Interstitial Zn in C (space group Fd-3m) (charge +2, no free-carrier scattering) was studied in r2SCAN + T-matrix and Boltzmann transport (remark: this method missed its lab check on dopants that give free carriers; may not be converged in the phonon mesh; rough, as it's largely extrapolated to long waves), where its phonon heat conductivity for 1 × 10²¹ defects per cubic centimeter at 300 K equals 65.5 W/mK.